First-principles data

We ran harmonic transition-state theory on r2SCAN+rVV10//rev-vdW-DF2 on SiCl4* → SiCl3* + Cl* on Co/Si-terminated CoSi(100) with 1.9 (EtCp) per nm² already adsorbed (A = 1.56 nm²) (remark: the same calculation in rev-vdW-DF2 missed its lab check on clean surfaces' barriers; DFT didn't follow the whole path; the slab's lower magnetic state isn't used; may be too fast, as any rise to the separated fragments isn't counted) and found that its lg(k_fwd/s⁻¹) at 200 °C is 7.6, its lg(k_fwd/s⁻¹) at 300 °C is 8.5 and its lg(k_fwd/s⁻¹) at 400 °C is 9.1.
We ran harmonic transition-state theory on RPBE//rev-vdW-DF2 on the surface reaction Mo(C6H6)(CO)3* → Mo(cyclo[CCHCHCHCHCH])(CO)3* + H* on Mo(110) with a preadsorbed NH coverage of 9.1 per nm² (A = 1.75 nm²) (remark: the layer rearranges into a lower form than its reference; the barrier may be too high, as the path starts above the reactants' lowest state; counts from the reactant's rearranged layer; the top may be too high, as its layer is in a higher form than the reactant's; may be too fast, as any rise to the separated fragments isn't counted) and found that its lg(k_fwd/s⁻¹) at 200 °C is -2.4, its lg(k_fwd/s⁻¹) at 300 °C is 0.4 and its lg(k_fwd/s⁻¹) at 400 °C is 2.4.
We ran harmonic transition-state theory on RPBE//rev-vdW-DF2 on SiH2I2* → SiH2I* + I* on Cl-precovered, Si-terminated tetragonal MoSi2(112) (8.1 Cl/nm²) (A = 1.24 nm²) (remark: the surface itself rearranges; the layer has a lower arrangement that the search missed; the layer rearranges into a higher form than its reference, and a lower one may exist; may include a further rebuilding of the surface; the barrier may be too low, as DFT didn't follow the whole path; the reactant is unbound in this method, so this means little) and found that its lg(k_fwd/s⁻¹) at 200 °C is -16.9, its lg(k_fwd/s⁻¹) at 300 °C is -11.7 and its lg(k_fwd/s⁻¹) at 400 °C is -8.1.
When the reaction SiCH3* → CH3* + Si* on Ni/Si-terminated NiSi(010) (axes b < a < c) is calculated with harmonic transition-state theory on RPBE//rev-vdW-DF2, the lg(k_fwd/s⁻¹) at 200 °C is 0.6, the lg(k_fwd/s⁻¹) at 300 °C is 2.6, the lg(k_fwd/s⁻¹) at 400 °C is 4.0 and the log10 of the reverse reaction rate per site in s⁻¹ at unit coverages and 300 °C is 4.8.
When the reaction Rh(EtCp)(cod)* → Rh(EtCp)* + cod* on Rh(111) precovered with 5.7 CO per nm² (1.57 nm² cell, cod: 1,5-cyclooctadiene) is calculated with harmonic transition-state theory on RPBE//rev-vdW-DF2 (remark: the barrier may be too high, as the path starts above the reactants' lowest state; DFT didn't follow the whole path; may be too fast, as any rise to the separated fragments isn't counted), the lg(k_fwd/s⁻¹) at 200 °C is -12.3, the lg(k_fwd/s⁻¹) at 300 °C is -7.9 and the lg(k_fwd/s⁻¹) at 400 °C is -4.8.
We ran harmonic transition-state theory on r2SCAN+rVV10//rev-vdW-DF2 on Ir(CH2CHCH2)(CO)3* + O* → Ir(CH2CCH2)(CO)3* + OH* on Ir(111) (7.4 O/nm² precoverage) (A = 1.61 nm²) (remark: the same calculation in rev-vdW-DF2 missed its lab check on clean surfaces' barriers; a ligand is bound by another atom than usual; an adsorbed state may be short-lived; the barrier may be far too high, as the path may not begin at the reactant's lowest pose; may be too fast, as any rise to the separated fragments isn't counted) and found that its log10 of the forward rate constant in s⁻¹ at 200 °C, per site at unit coverages is -2.3, its log10 of the forward rate constant in s⁻¹ at 300 °C, per site at unit coverages is 0.6 and its log10 of the forward rate constant in s⁻¹ at 400 °C, per site at unit coverages is 2.6.
When the formation of SiH(CH3)2* and CH3* from SiH(CH3)3* on the (0001) facet of Ru already carrying 5.9 CH3* per nm² (A = 1.02 nm²) is calculated with harmonic transition-state theory on optB88-vdW//rev-vdW-DF2 (remark: the same calculation in rev-vdW-DF2 missed its lab check on clean surfaces' barriers; an adsorbed state may be short-lived; only an estimate, as no saddle converged; may be too fast, as any rise to the separated fragments isn't counted), the lg(k_fwd/s⁻¹) at 200 °C is 3.4, the lg(k_fwd/s⁻¹) at 300 °C is 4.7 and the lg(k_fwd/s⁻¹) at 400 °C is 5.6.
We ran harmonic transition-state theory on r2SCAN+rVV10//rev-vdW-DF2 on the reaction Hf(NH2)Cp2Cl* → Hf(HCl)Cp2(NH)* on Hf/N-terminated HfN(100) (remark: the same calculation in rev-vdW-DF2 missed its lab check on barriers; the barrier may be far too high, as the path may not begin at the reactant's lowest pose; the path's real top is probably higher; probably too high; only an estimate, as no saddle converged; a reactant or product has no intact minimum) and found that its lg(k_fwd/s⁻¹) at 200 °C is -28.9, its lg(k_fwd/s⁻¹) at 300 °C is -21.1 and its lg(k_fwd/s⁻¹) at 400 °C is -15.6.
We ran harmonic transition-state theory on r2SCAN+rVV10//rev-vdW-DF2 on the surface reaction CH3CCHC(CH2)O* → CH3CCHCCH2* + O* over θ-CuAl2(101) (Al/Cu termination) (remark: the same calculation in rev-vdW-DF2 missed its lab check on barriers) and found that its lg(k_fwd/s⁻¹) at 200 °C is 10.1, its lg(k_fwd/s⁻¹) at 300 °C is 10.6, its lg(k_fwd/s⁻¹) at 400 °C is 11.0 and its log10 of the reverse reaction rate per site in s⁻¹ at unit coverages and 300 °C is 0.0.
When the surface reaction SiH2Cl2* → SiHCl2* + H* on CsCl-type RuSi (110), Ru/Si-terminated, carrying 7.2 Cl per nm² beforehand (A = 0.97 nm²) is calculated with harmonic transition-state theory on optB88-vdW//rev-vdW-DF2 (remark: the same calculation in rev-vdW-DF2 missed its lab check on clean surfaces' barriers; the layer rearranges into a higher form than its reference, and a lower one may exist; the surface itself rearranges), the lg(k_fwd/s⁻¹) at 200 °C is 11.4, the lg(k_fwd/s⁻¹) at 300 °C is 11.7 and the lg(k_fwd/s⁻¹) at 400 °C is 12.0.
When Al(acac)_ad → Al_ad + acac_ad on RuAl(110) (Al/Ru termination) (acac: acetylacetonate) is calculated with harmonic transition-state theory on optB88-vdW//rev-vdW-DF2 (remark: the same calculation in rev-vdW-DF2 missed its lab check on barriers; a much lower path may exist; DFT didn't follow the whole path), the lg(k_fwd/s⁻¹) at 200 °C is -2.0, the lg(k_fwd/s⁻¹) at 300 °C is 0.3, the lg(k_fwd/s⁻¹) at 400 °C is 1.9 and the log10 of the reverse reaction rate per site in s⁻¹ at unit coverages and 300 °C is 7.1.
We ran harmonic transition-state theory on r2SCAN+rVV10//rev-vdW-DF2 on the reaction Ni(CH3N(CH3)CH2CHN(CH3)CH3)* → Ni* + CH3N(CH3)CH2CHN(CH3)CH3* on Al-terminated NiAl(100) (remark: the same calculation in rev-vdW-DF2 missed its lab check on barriers) and found that its lg(k_fwd/s⁻¹) at 200 °C is -1.7, its lg(k_fwd/s⁻¹) at 300 °C is 0.8, its lg(k_fwd/s⁻¹) at 400 °C is 2.6 and its log10 of the reverse reaction rate per site in s⁻¹ at unit coverages and 300 °C is 2.3.
When the reaction SiH3Cl* → SiH3* + Cl* on Si-terminated PtSi(011) (axes b < a < c) precovered with 3.8 CH2CHCH2 per nm² (1.58 nm² cell) is calculated with harmonic transition-state theory on optB88-vdW//rev-vdW-DF2 (remark: the same calculation in rev-vdW-DF2 missed its lab check on clean surfaces' barriers; the barrier may be too high, as the path starts above the reactants' lowest state), the lg(k_fwd/s⁻¹) at 200 °C is 0.9, the lg(k_fwd/s⁻¹) at 300 °C is 2.7, the lg(k_fwd/s⁻¹) at 400 °C is 4.0, the log10 of the reverse reaction rate per site in s⁻¹ at unit coverages and 300 °C is -4.4 and the log10 of the reactive uptake coefficient at 300 °C, excluding site blocking by the layer is -8.3.
We ran harmonic transition-state theory on optB88-vdW//rev-vdW-DF2 on the elementary step SiH2Cl2* → SiH2Cl* + Cl* on CoSi2(111) (Si termination) with 1,4-diisopropyl-1,4-diazabutadiene pre-adsorbed at 0.7 per nm² (1.49 nm² cell, iPr-dad: 1,4-diisopropyl-1,4-diazabutadiene) (remark: the same calculation in rev-vdW-DF2 missed its lab check on clean surfaces' barriers) and found that its lg(k_fwd/s⁻¹) at 200 °C is 4.9, its lg(k_fwd/s⁻¹) at 300 °C is 6.1, its lg(k_fwd/s⁻¹) at 400 °C is 7.0, its log10 of the reverse reaction rate per site in s⁻¹ at unit coverages and 300 °C is -0.3 and its log10 of the reactive uptake coefficient at 300 °C, excluding site blocking by the layer is -4.9.
We ran harmonic transition-state theory on optB88-vdW//rev-vdW-DF2 on the surface reaction ZrF4* + AlI2* → AlFI2* + ZrF3* on an Al-terminated (110) slab of D0_23 ZrAl3 (remark: the same calculation in rev-vdW-DF2 missed its lab check on barriers) and found that its log10 of the forward rate constant in s⁻¹ at 200 °C, per site at unit coverages is 4.6, its log10 of the forward rate constant in s⁻¹ at 300 °C, per site at unit coverages is 6.2, its log10 of the forward rate constant in s⁻¹ at 400 °C, per site at unit coverages is 7.3 and its log10 of the reverse reaction rate per site in s⁻¹ at unit coverages and 300 °C is 10.3.